Task: estimate the GGA-PBEsol result for the (110) surface of Ti2FeIr (Fm-3m) (4.3 Å film).
Answer: surface energy per unit area 2.3 J m-2

Task: estimate the GGA-PBEsol result for the (010) surface of FeAsSe (P21/c) (5.8 Å film).
Answer: surface energy per unit area 1.3 J m-2

Q: What does HSE03 give for the (100) surface of WMo2O6 (P42/mnm) (7.4 Å film) (remark: doubtful: it includes the strain energy of another functional's geometry)?
A: The surface energy per unit area is 1.4 J m-2.

Task: estimate the GGA-PBEsol result for a (110)-oriented surface of rock-salt GdP (d_slab = 10.0 Å).
Answer: surface energy per unit area 1.6 J m-2

Task: estimate the MACE-MPA-0 (machine-learned potential) result for the (11-20) surface of Pd3Ge4 (R-3m) (3.9 Å film).
Answer: surface energy per unit area 0.7 J m-2

Task: estimate the r2SCAN meta-GGA result for a (001)-oriented surface of Ti2NbCo3 (Imma) (d_slab = 11.7 Å).
Answer: surface energy per unit area 2.5 J m-2

Task: estimate the PET-OMat-S (machine-learned potential) result for a (10-11)-oriented surface of ε-Fe3Ge (d_slab = 12.0 Å).
Answer: surface energy per unit area 1.9 J m-2

Q: What does DFT-LDA give for a (110)-oriented surface of Cs2NaTiBr6 (Fm-3m) (d_slab = 7.7 Å) (remark: doubtful: it includes the strain energy of another functional's geometry)?
A: The surface energy per unit area is 0.3 J m-2.

Task: estimate the r2SCAN meta-GGA result for a (100)-oriented surface of BaPdCuSb2 (P4/nmm) (d_slab = 7.0 Å).
Answer: surface energy per unit area 0.7 J m-2

Task: estimate the r2SCAN meta-GGA result for a (11-20)-oriented surface of SrCaCu2P2 (P-3m1) (d_slab = 8.0 Å).
Answer: surface energy per unit area 1.1 J m-2

Q: What does SevenNet-0 (machine-learned potential) give for a (100)-oriented surface of CoPTe (Pca21) (d_slab = 5.8 Å)?
A: The surface energy per unit area is 0.5 J m-2.

Task: estimate the r2SCAN meta-GGA result for the (11-20) surface of AgAl6 (R-3m) (5.7 Å film).
Answer: surface energy per unit area 1.0 J m-2

Task: estimate the r2SCAN+SOC result for a (100)-oriented surface of YPt5Al2 (I4/mmm) (d_slab = 6.1 Å) (remark: doubtful: it includes the strain energy of another functional's geometry).
Answer: surface energy per unit area 1.8 J m-2

Task: estimate the AM05 result for a (11-20)-oriented surface of GaBN2 (P3m1) (d_slab = 8.6 Å) (remark: doubtful: it includes the strain energy of another functional's geometry).
Answer: surface energy per unit area 0.6 J m-2

Q: What does EAM (force field) give for a (010)-oriented surface of Ti2W (P21/m) (d_slab = 4.5 Å)?
A: The surface energy per unit area is 1.7 J m-2.

Q: What does r2SCAN meta-GGA give for the (001) surface of Ag3Te2 (P-421m) (15.4 Å film)?
A: The surface energy per unit area is 0.3 J m-2.

Task: estimate the r2SCAN meta-GGA result for a (100)-oriented surface of SrRhGa (P4/nmm) (d_slab = 13.1 Å).
Answer: surface energy per unit area 1.0 J m-2

Q: What does GGA-PBEsol give for a (110)-oriented surface of Hf6N5 (C2/m) (d_slab = 13.7 Å)?
A: The surface energy per unit area is 2.5 J m-2.

Task: estimate the DFT-LDA result for the (10-11) surface of Au4In2Sb (R-3m) (9.3 Å film) (remark: doubtful: it includes the strain energy of another functional's geometry).
Answer: surface energy per unit area 0.6 J m-2

Q: What does GGA-PBEsol give for a (0001)-oriented surface of VCo3 (P63/mmc) (d_slab = 12.0 Å) (remark: doubtful)?
A: The surface energy per unit area is 3.0 J m-2.

Task: estimate the PET-MAD-S 1.6 (machine-learned potential) result for a (100)-oriented surface of TiAlN (I-4m2) (d_slab = 8.3 Å).
Answer: surface energy per unit area 1.2 J m-2

Task: estimate the SevenNet-0 (machine-learned potential) result for the (100) surface of La2Fe2O3S2 (I4/mmm) (7.9 Å film).
Answer: surface energy per unit area 0.8 J m-2

Task: estimate the HSE06 hybrid DFT result for a (11-20)-oriented surface of Mg3Y4Bi (R-3m) (d_slab = 8.0 Å) (remark: doubtful: it includes the strain energy of another functional's geometry).
Answer: surface energy per unit area 0.9 J m-2

Q: What does HSE06 hybrid DFT give for a (10-10)-oriented surface of BaLa2Se3 (P-3m1) (d_slab = 11.3 Å) (remark: doubtful: it includes the strain energy of another functional's geometry)?
A: The surface energy per unit area is 1.1 J m-2.